Calculated properties

Calculations on Pd2Pt5B2 (space group P-1) with DFT (r2SCAN) yield an ε′(633 nm) of -9.4 and a dielectric loss factor ε″ at 633 nm wavelength of 17.

With DFT (r2SCAN), we obtain for neodymium cadmium germanide (Nd₂CdGe₂) (space group P4/mbm, no. 127) an ε′(633 nm) of 13 and a dielectric loss factor ε″ at 633 nm wavelength of 22.